{"compound": "Fe5Sn", "space_group": "P-3m1", "system": "-3% biaxial strain in the (0001) plane", "method": "v2-sregTM", "mean density of states in a window of roughly ±0.2 eV centred on EF [states/eV per atom]": 0.657, "spin polarization ratio near the Fermi energy [%]": -29.79, "largest atomic spin magnetic moment [μB]": 2.411}
{"compound": "Zr3Ge4", "space_group": "Cmcm", "method": "DFT (r2SCAN)", "calculated electronic band gap [eV]": 0.00}
{"compound": "orthorhombic Cu2HgSnS2Se2", "space_group": "Ama2, #40", "method": "PET-OMat-S (machine-learned potential)", "B0 [GPa]": 55}
{"compound": "cubic PdSe2", "space_group": "Pa-3, #205", "system": "+1.8% shear strain between [110] and [001]", "method": "DFT (PBEsol)", "energy relative to the unstrained structure [meV/atom]": 0.253, "shear stress σs [GPa]": 0.300}